1. tetragonal Ag2Pd5Sn(001) surface (space group No. 139): r2SCAN surface energy γ 1.45 J/m^2
2. orthorhombic Co6Ge2Si(102) surface (space group No. 38): r2SCAN surface energy γ 1.55 J/m^2